{"compound": "wurtzite GaN with Sr on 4.17% of the cation sites and Ti on 4.17% of the cation sites", "system": "stress-free, one quasi-random Ga44Sr2Ti2N48 cell", "method": "DFT (PBEsol)", "remark": "not checked against measurements", "longitudinal acoustic velocity along c (open circuit) [km s⁻¹]": 7.54}
{"compound": "alpha-aluminum(III) oxide", "system": "C_Al–H_i pair, defect charge 0, C3 point symmetry", "method": "RPBE at r2SCAN's lattice", "length of the defect's C-H bond [angstrom]": 1.046}
{"compound": "AlN(10-10) slab with a single H adsorbed on every top-layer N and a single NH2 on every top-layer Al", "system": "band of the antisymmetric N-H stretch of weakly hydrogen-bonded NH2 bonded to Al (6 modes per cell) at the reacting site before the step N-H* + MoO2Cl2 → N-MoO2Cl* + HCl, A_cell = 0.9 nm²", "method": "DFT (PBEsol)", "mean harmonic wavenumber weighted by IR intensity [cm⁻¹]": 3467}
{"compound": "gaseous HCl", "system": "name: hydrogen chloride", "method": "ωB97X-D3(BJ)", "Hirshfeld charge on Cl [e]": -0.13, "Hirshfeld charge on H [e]": 0.13}
{"compound": "Pca2₁ HfO2 with 12.5% Nd on cation sites, compensated by vacancies on 3.12% of O sites", "system": "cell relaxed to zero stress, single Hf28Nd4O62 SQS, all units switched together through Pbcm, oxygen penetrating the cation planes", "method": "HSE06 on r2SCAN+rVV10 geometries", "remark": "not checked against measurements; the polar phase is strongly distorted; includes an atom's hop to another site", "barrier height for polarization switching [meV per formula unit]": 211.9}
{"compound": "a single Ru adatom on Mo(110) with Ni in a quarter of its top layer", "method": "r2SCAN+rVV10", "remark": "the added element's arrangement is assumed", "adatom–surface-atom exchange energy [eV]": -0.224}
{"compound": "gas-phase electron-impact dissociative ionization e + ZrCl3(OCH2CF3) → ZrCl3⁺ + OCH2CF3 + 2e", "method": "B2GP-PLYP-D3(BJ)//ωB97X-D3(BJ)", "remark": "not checked against measurements", "minimum energy thermochemically required for the reaction at 0 K [eV]": 12.95}
{"compound": "product complex of the gas-phase protolysis Rh(CH2CHCHCH2)Cp + N2H4 → Rh(CH2CHCHCH2)(NH2NH) + CpH", "system": "spin multiplicity 1", "method": "ωB97X-D3(BJ)", "H–C distance (bond formed in the reaction) [angstrom]": 1.10, "Mayer bond order of the new H–C bond made by the reaction": 0.91}
{"compound": "*CHOH → *COH + *H on the Al/Ir-terminated IrAl(110) facet", "method": "harmonic transition-state theory on RPBE//rev-vdW-DF2", "log10 of the forward rate constant in s⁻¹ at 200 °C": 2.9, "log10 of the forward rate constant in s⁻¹ at 300 °C": 4.7, "log10 of the forward rate constant in s⁻¹ at 400 °C": 5.9, "log10 of the reverse rate coefficient in s⁻¹ per surface site at 300 °C, for unit coverages of the reacting species": 1.3}
{"compound": "the gas-phase reaction GaCl3(py) → GaCl3 + pyridine", "system": "py: pyridine", "method": "a collision-limit estimate on r2SCAN-D4//PBE0-D3(BJ)", "remark": "not checked against measurements", "common logarithm of an upper bound on the high-pressure-limit rate constant in s⁻¹ at 200 °C": 1.8, "common logarithm of an upper bound on the high-pressure-limit rate constant in s⁻¹ at 300 °C": 4.6, "common logarithm of an upper bound on the high-pressure-limit rate constant in s⁻¹ at 400 °C": 6.6}
{"compound": "amorphous In-Ga-Zn oxide (In:Ga:Zn = 5:1:6)", "system": "O atom (bonded to 2 In and 2 Zn; 3.83 Å from the defect) at interstitial H (charge -1; as a hydroxyl; nearest metals Zn at 2.4 Å, Ga at 2.5 Å, Zn at 2.6 Å, In at 2.8 Å and In at 3.0 Å)", "method": "r2SCAN meta-GGA", "remark": "not checked against measurements; a learned potential made the glass; it may ionize in a larger cell; metals trap two of the electrons, and in HSE06 such forms are almost never as stable as charge +1; without the cell's charged background, about 0.2 eV higher per unit of positive charge; with the core hole its sign may differ", "initial-state O 1s core-level binding energy shift relative to the O average in the defect-free film [eV]": -0.25, "O 1s binding energy shift in the initial-state approximation, relative to the same atom without the defect [eV]": -0.29}
{"compound": "5-layer stack of BN in Ab Ca Ac Ca Ab stacking", "system": "stacking sequence read from the bottom up, capital letters denote anions", "method": "HSE06 on r2SCAN+rVV10 geometries", "remark": "not checked against measurements", "CBM energy at the M point referenced to the top-surface vacuum level [eV]": -0.899, "contribution of layer 1 from the bottom to the conduction band minimum [%]": 7, "contribution of layer 2 from the bottom to the conduction band minimum [%]": 24, "contribution of layer 3 from the bottom to the conduction band minimum [%]": 37, "contribution of layer 4 from the bottom to the conduction band minimum [%]": 24, "contribution of layer 5 from the bottom to the conduction band minimum [%]": 7}
{"compound": "gaseous Sn(iPr)(NMe2)2⁺", "system": "singlet, cation of: bis(dimethylamido)(isopropyl)tin", "method": "ωB97X-D3(BJ)", "tin–carbon distance (centre to ligand) [angstrom]": 2.126, "tin–nitrogen distance (centre to ligand) [angstrom]": 1.942, "C–Sn–N angle [degrees]": 122, "angle subtended at Sn by two N atoms [degrees]": 116}
{"compound": "HCHO adsorbed on the clean Co(0001) surface", "system": "molecularly adsorbed at 1.19 per nm²", "method": "r2SCAN+rVV10", "remark": "this method missed its lab check", "adsorption energy (negative if bound) [eV]": -1.36}
{"compound": "short-circuited SrRuO3/PbTiO3/SrRuO3 (001) capacitor with a tetragonal P4mm film and SrO-terminated electrodes", "system": "17 cation layers, TiO2-terminated, -1% biaxial strain, cubic perovskite SrRuO3 strained to match the film, abrupt interfaces, single domain, layers numbered from the interface the polarization points away from", "method": "r2SCAN+rVV10", "remark": "not checked against measurements", "Fermi-level density of states of cation layer 1 [per eV per cation]": 0.0062, "Fermi-level density of states of cation layer 2 [per eV per cation]": 0.00085, "Fermi-level density of states of cation layer 3 [per eV per cation]": 8.3e-05, "Fermi-level density of states of cation layer 4 [per eV per cation]": 2.5e-05, "Fermi-level density of states of cation layer 5 [per eV per cation]": 4.1e-06, "Fermi-level density of states of cation layer 6 [per eV per cation]": 5.4e-07}
{"compound": "bare Ir(111)", "system": "ordered monolayer of the thiol C12H26S (R-SH → RS* + ½ H2, R = dodecyl), 4.49 molecules per nm², 2 per cell", "method": "BEEF-vdW on rev-vdW-DF2 geometries", "remark": "not checked against measurements; a thicker slab probably binds a little more strongly", "reaction energy per molecule relative to the uncoated surface and gas-phase molecules (negative = favorable) [eV]": -2.10}
{"compound": "single Rh adatom on bare wurtzite ZnO(10-10)", "method": "transition-state theory on HSE06//r2SCAN+rVV10 with r2SCAN+rVV10's prefactor", "remark": "the same calculation in r2SCAN+rVV10 missed its lab check on barriers", "surface-diffusion hop rate per path, second-lowest-barrier direction, 25 °C [s⁻¹]": 0.00038, "surface-diffusion hop rate per path, second-lowest-barrier direction, 100 °C [s⁻¹]": 0.57, "surface-diffusion hop rate per path, second-lowest-barrier direction, 250 °C [s⁻¹]": 2300, "surface-diffusion hop rate per path, second-lowest-barrier direction, 400 °C [s⁻¹]": 230000}
{"compound": "beta-Ga2O3 (C2/m) containing 3.2×10²¹ chlorine atoms per cubic centimeter in place of 5.56% of its oxygen atoms", "system": "periodic array of neutral dopants, site beside 3 Ga (1 of them tetrahedral), at the undoped r2SCAN lattice, no spin-orbit coupling", "method": "LAK on r2SCAN geometries", "remark": "the same calculation in HSE06 missed its lab check", "optical effective mass along a of the undoped host in the rigid-band approximation at the same electron concentration [mₑ]": 0.614, "conductivity effective mass along b for the undoped host with rigid bands filled to the same electron concentration [mₑ]": 0.578, "rigid-band electron optical mass normal to the (001) plane of the dopant-free host at the same carrier concentration [mₑ]": 0.570}
{"compound": "rock salt AlN with Ca on 4.17% of the cation sites and Si on 4.17% of the cation sites", "system": "stress-free, one quasi-random Al44Ca2Si2N48 cell", "method": "r2SCAN+rVV10", "remark": "this method missed its lab check", "energy difference from the wurtzite phase, E − E_wurtzite [meV per formula unit]": 350.2}
{"compound": "wz-GaN with a cation-site In concentration of 8.33%", "system": "(0001) film, εxx = εyy = -2%, single SQS cell (Ga44In4N48)", "method": "r2SCAN meta-GGA", "remark": "not checked against measurements", "static dielectric constant perpendicular to c at fixed strain": 9.36, "static dielectric constant parallel to c at constant strain, ε∥^S": 10.72}
{"compound": "Ti (titanium)", "space_group": "P63/mmc", "system": "Mn_i", "method": "PBEsol on r2SCAN geometries", "remark": "not checked against measurements", "E_sol(Mn) vs. bulk Mn [eV]": 1.22}
{"compound": "the reaction Si(CH3)3* → Si(CH3)2* + CH3* on Al-terminated θ-CuAl2(001)", "method": "harmonic transition-state theory on r2SCAN+rVV10//rev-vdW-DF2", "remark": "the same calculation in rev-vdW-DF2 missed its lab check on barriers", "log10 of the forward rate constant in s⁻¹ at 200 °C": 2.5, "log10 of the forward rate constant in s⁻¹ at 300 °C": 4.2, "log10 of the forward rate constant in s⁻¹ at 400 °C": 5.5, "log10 of the reverse rate coefficient in s⁻¹ per surface site at 300 °C, for unit coverages of the reacting species": 2.2}
{"compound": "c-elemental silicon", "system": "Fe_Si, charge -1, spin 5/2, about Td symmetry, nucleus: Si with 3 Si at 2.34 Å and 1 Fe at 2.39 Å, 2.39 Å from the atom with the most spin, mean of 4 alike", "method": "HSE06 hybrid DFT", "remark": "the isotropic part lacks core polarization", "smallest-magnitude principal value of the ²⁹Si hyperfine tensor [MHz]": -5.64, "²⁹Si hyperfine parameter A2 (principal values ordered by magnitude) [MHz]": -5.64, "silicon-29 hyperfine interaction along the principal axis of strongest coupling [MHz]": -13.6}
{"compound": "gas-phase EI fragmentation GaF3(C2H4) + e⁻ → [GaF2(C2H4)]⁺ + F + 2e⁻", "method": "PBE0-D3(BJ)//ωB97X-D3(BJ)", "remark": "not checked against measurements", "minimum energy thermochemically required for the reaction at 0 K [eV]": 12.75}